DFT results

trigonal BaPb2F6 (P-3m1) was studied in r2SCAN, where its magnetization M equals 0.0 μB per atom.
Within r²SCAN+rVV10, monoclinic AgCuCl2 (P2/m) is found to have an enthalpy of formation of -0.6 eV/atom.